crystal; case; method; remark; result
coherent periodic TiO2/SiO2 multilayer in the anatase structure with (100)-oriented layers; 3 and 1 cation planes in turn, stress-free, space group Pmma, the ideal anatase cell's axes, single domain at 0 K and fixed strain; PBEsol; the same calculation in r2SCAN+rVV10 missed its lab check; "permittivity between fields of ±1 MV/cm (normal to the layers) 32.3; polarization induced by 1 MV/cm (normal to the layers) 2.77 μC/cm²; energy density stored at 1 MV/cm (normal to the layers) 1.38 J/cm³"
perovskite-type BaZrO3 with 1 Zr atom and 2 O atoms removed from a cell of 8 formula units; lowest arrangement found, stress-free, space group Pm, pseudocubic axes a ≤ b ≤ c, single domain at 0 K and fixed strain; r²SCAN+rVV10 with PBEsol's Born charges and ε∞; "not checked against measurements; the cell is polar, so this may be a frozen ferroelectric's response"; "permittivity between fields of ±1 MV/cm (along a) 44.6; polarization induced by 1 MV/cm (along a, in the stiffer sense) 3.84 μC/cm²; energy density stored at 1 MV/cm (along a, in the stiffer sense) 1.90 J/cm³; polarization induced by 1 MV/cm (along a, in the softer sense) 3.88 μC/cm²; energy density stored at 1 MV/cm (along a, in the softer sense) 1.94 J/cm³"